Q: What does LDA give for AlCo₆Nb [P4/mmm]?
A: The mass per unit volume is 9.085 g/cm3, the average nearest-neighbor distance is 2.448 Å, the a is 3.543 Å, the lattice parameter c is 6.895 Å and the mean distance d_avg of the 12 nearest atoms from the Al site is 2.454 Å.

Q: What does GGA-PBEsol give for BeSe₃Zn₂ [Immm]?
A: The average volume per atom is 17.1 Å³ per atom.

Task: estimate the PET-MAD-S 1.6 (machine-learned potential) result for CuH₆Zr [R-3m] (remark: without LO-TO splitting).
Answer: highest-frequency Γ mode without LO–TO splitting 1380 cm-1

Q: What does GGA-PBE give for Cu3Al2S6 [R3]?
A: The DOS near E_F (about ±0.4 eV) is 0.539 states/eV per atom.

Q: What does GGA-PBEsol give for GaN₄Pb₂Ta [P4mm] (at 3 GPa)?
A: The a is 3.871 Å, the lattice parameter c is 7.639 Å, the mass per unit volume is 10.46 g/cm3, the average nearest-neighbor distance is 2.043 Å, the minimum first-shell distance around Pb is 2.234 Å and the maximum first-shell bond length around lead is 2.384 Å.

Q: What does GFN1-xTB (tight binding) give for 3R-MoSe2 [R3m] (+1% biaxial strain in the (0001) plane) (remark: doubtful: it relaxed to a cell whose proportions differ from the given one's by over 8%)?
A: The strain energy is 1.954 meV atom⁻¹ and the average of the two in-plane principal stresses (tension taken as positive) is 1.516 GPa.

Task: estimate the GGA-PBE result for Al₂BiLaO₆ [R32] (-1.5% biaxial strain in the (0001) plane).
Answer: relative change in the (0001) interplanar spacing 0.748 %

Task: estimate the SCAN result for Ge₄NbTi [F222].
Answer: average volume per atom 15.9 Å³ per atom

Q: What does CHGNet 0.3.0 (machine-learned potential) give for CsI₃Mn [P6₃/mmc] (-3.6% biaxial strain in the (0001) plane)?
A: The strain energy is 6.546 meV atom⁻¹ and the average of the two in-plane principal stresses (tension taken as positive) is -0.780 GPa.

Q: What does GGA-PBEsol give for ScSi₄Sn₃ [Pm-3m] (-0.75% biaxial strain in the (001) plane)?
A: The DOS near E_F (about ±0.2 eV) is 0.587 states/eV per atom, the strain energy is 1.367 meV atom⁻¹ and the average of the two in-plane principal stresses (tension taken as positive) is -1.397 GPa.

Task: estimate the LDA result for MnFePd3Ni3 [P4mm] (-1% biaxial strain in the (001) plane).
Answer: net magnetic moment μ 1.14 μB per atom

Task: estimate the GGA-PBE result for O₄SiSn [C2].
Answer: average volume per atom 18.6 Å³ per atom

Task: estimate the PET-OMat-S (machine-learned potential) result for AlGa₂InP₄ [P-4m2] (+4.5% uniaxial strain along [001]).
Answer: average volume per atom 22.6 Å³ per atom

Q: What does GGA-PBE give for Hg₂P₂Pb [P-4m2]?
A: The DOS near E_F (about ±0.2 eV) is 0.470 states/eV per atom, the arithmetic mean of the Voigt and Reuss shear moduli is 14.49 GPa, the VRH Young's modulus is 40.00 GPa, the second-order elastic constant C11 is 82.31 GPa, the second-order elastic constant C12 is 35.94 GPa and the second-order elastic constant C13 is 44.41 GPa.

Q: What does GGA-PBEsol give for BaO₆SrZr₂ [Fm-3m]?
A: The isotropic Poisson ratio (VRH) is 0.254, the longitudinal sound velocity v_l (polycrystalline) is 7.101 km/s, the S-wave velocity of the polycrystalline material is 4.079 km/s and the Debye temperature from elastic constants is 554.6 K.

Q: What does LDA+SOC give for Au₃Pd₅Sn₈ [Pm]?
A: The DOS near E_F (about ±0.4 eV) is 0.394 states/eV per atom.

Task: estimate the LDA result for HfTa3Si4 [Pmma] (at 1.5 GPa).
Answer: maximum first-shell bond length around hafnium 3.011 Å and change in cell volume -0.873 %

Task: estimate the PET-OMat-S+D3(BJ) (machine-learned potential) result for Ag₃K₂Na₃Se₄ [Cm] (+1% biaxial strain in the (001) plane).
Answer: strain energy 0.792 meV atom⁻¹ and average of the two in-plane principal stresses (tension taken as positive) 0.471 GPa

Q: What does GW (G0W0@PBE) give for O₃W [P4/nmm] (remark: doubtful: the k-mesh, or the interpolation on it, may be too coarse)?
A: The calculated bandgap is 1.08 eV.
As measured, O3W (P21/c) has a band gap of 2.7 eV (n-type).

Task: estimate the PBE+D3(BJ) result for PbGeCS [P3m1] (-0.5% biaxial strain in the (0001) plane).
Answer: average volume per atom 19.9 Å³ per atom

Task: estimate the PBE+U result for AlCo₂F₉ [C2].
Answer: net magnetic moment μ 0.00 μB per atom

Task: estimate the GGA-PBEsol result for AlGaN₂ [R-3m].
Answer: calculated bandgap 2.30 eV

Task: estimate the PET-OMAD-S (machine-learned potential) result for Li2PbGa [P4/mmm].
Answer: formation energy per atom -0.24 eV atom⁻¹

Task: estimate the LDA result for Ba₂Hf₃O₉Sr [P4/mmm] (remark: doubtful: it includes the strain energy of another functional's geometry).
Answer: formation energy per atom -3.70 eV atom⁻¹

Task: estimate the GGA-PBEsol result for InN₃Sc₂ [P-3m1].
Answer: harmonic mean of the directional hole effective masses 0.423 m₀

Task: estimate the PET-OMat-S (machine-learned potential) result for CdHg₂Te₈Zn₅ [Pm].
Answer: lowest ω_opt(Γ) (< 0 if imaginary) 16.62 cm-1

Task: estimate the WC result for C₂TaTi [P4/mmm].
Answer: average volume per atom 10.5 Å³ per atom

Task: estimate the r2SCAN+D3(BJ) result for NSr₂ [R-3m].
Answer: mass per unit volume 3.583 g/cm3, average nearest-neighbor distance 2.595 Å, a 3.821 Å, lattice parameter c 20.80 Å and mean distance d_avg of the 3 nearest atoms from the Sr site 2.595 Å
Experiment gives NSr2 (R-3m) a density of 3.547 g/cm³ (X-ray) and a = 3.857, c = 20.696 Å (anti-CdCl2 type, neutron powder diffraction).

Task: estimate the LDA result for Ti3Ni3Al2 [Pm] (+1% biaxial strain in the (001) plane).
Answer: calculated bandgap 0.00 eV

Q: What does GGA-PBEsol give for Al₂InN₃ [P-3m1]?
A: The calculated bandgap is 2.49 eV.

Q: What does GGA-PBEsol give for Br₂ClIn₃ [P-6m2] (remark: doubtful)?
A: The a is 4.308 Å and the lattice parameter c is 12.14 Å.

Q: What does PET-OMAD-S (machine-learned potential) give for Al₂GaInN₄ [P3m1]?
A: The average volume per atom is 11.9 Å³ per atom.